* otherwise H-terminated Ge(001)-(2×1), reaction SiH3CH3(g) → SiH3* + CH3* (dissociative adsorption) at the two atoms of one dimer (bare Ge and bare Ge), in-plane supercell area 2.56 nm²: transition-state theory on HSE06-D3(BJ)//r²SCAN+rVV10 (remark: r2SCAN+rVV10 missed its lab check on barriers) log rate (base 10, s⁻¹ per free site) with the gas at 1 Torr as the initial state, at 300 °C -7.2, log rate (base 10, s⁻¹ per free site) with the gas at 1 Torr as the initial state, at 400 °C -5.9, log rate (base 10, s⁻¹ per free site) with the gas at 1 Torr as the initial state, at 500 °C -4.9, log10 k_ads→TS (k in s⁻¹) at 300 °C -1.6, log10 k_ads→TS (k in s⁻¹) at 400 °C 0.4, log10 k_ads→TS (k in s⁻¹) at 500 °C 1.9